Simulation summary

compound  space group  case  method  remark  result
BaZrAs2O8  P-3  Bi substituting for As, 1 in 6  MACE-MPA-0 (machine-learned potential)  -  energy of substitution 2.98 eV
rhombohedral Ag3VS3Se  R3m  -  HSE06  -  orientationally averaged effective hole mass (harmonic average) 0.685 m_e; median of the optical transition energies 5.266 eV
AgCd2GaS2Se2  Cm  Bi substituting for Se (next to 3 Cd and 1 Ga), 1 in 8  SOGGA  doubtful: the moment doesn't fit the electron count, so bands are partly filled on this k-mesh  total spin magnetic moment of the cell 0.705 μ_B; largest single-site spin moment (m_max) 0.195 μ_B
orthorhombic Fr5Br4I(1 0 0) surface  Immm  7.9 Å slab  r2SCAN+D3(BJ)  -  ionization potential 5.31 eV